{"formula": "NbO4Y", "sg": "No. 141", "xc": "r²SCAN", "ρ_calc [g/cm3]": 4.668, "average nearest-neighbor distance [angstrom]": 1.915, "unit cell dimension a [angstrom]": 7.246, "lattice constant c [angstrom]": 6.661, "mean Nb-site bond distance (CN = 4) [angstrom]": 1.843, "measured": "NbO4Y (C2/c): density = 5.52 g/cm³"}